DFT results

PBEsol gives Zr_Hf in Ti5HfN5 (C2/m) (1 in 4) a ΔE_sub of 0.14 eV.

HSE06 predicts that O_N (site 2 of 2) in magnesium cyanamide (MgCN2) (Pnma) (1 in 16) has a ΔE_sub of -0.35 eV.

PET-OMat-S (machine-learned potential) gives Sn_Ti in NiAs-type titanium monoselenide (P63/mmc) (1 in 18) a ΔE_sub of 3.45 eV.

HSE06 predicts that Al substituting for Sb in Ti7Nb3Ga3Sb3 (P-62m) (1 in 6) (remark: doubtful: it includes the strain energy of another functional's geometry) has a ΔE_sub of 0.40 eV.

PET-OMAD-S (machine-learned potential) predicts that Ta_Y in Pd6Y2P3 (P31m) (1 in 6) has a ΔE_sub of 3.44 eV.

PBEsol gives Cd substituting for V in tetragonal LaVO4 (I41/amd) (1 in 6) (remark: doubtful) a ΔE_sub of 12.14 eV.

PBEsol predicts that Nb substituting for Ge in chalcopyrite CdGeP2 (I-42d) (1 in 8) has a ΔE_sub of 0.52 eV.

mBEEF gives Ga_Mn in MnY2Se4 (I41/amd) (1 in 4) (remark: doubtful: it includes the strain energy of another functional's geometry) a ΔE_sub of 1.28 eV.